We ran r2SCAN meta-GGA on the (010) facet of Tl2NaKO2 (Cm, #8) (5.3 Å thick layer) and found that its electron affinity is 2.40 eV. When the (11-20) facet of VBaF6 (R-3m, #166) (7.4 Å thick layer) is calculated with GGA-PBEsol, the electron affinity is 5.47 eV. We ran HSE06 hybrid DFT on the (010) surface of Pb3S2Se (C2/c) (19.0 Å film) and found that its electron affinity is 3.98 eV. When a (001) film of CaO2 (about 14 Å thick, with Ba for the outermost Ca) is calculated with DFT-LDA, the electron affinity is 0.83 eV.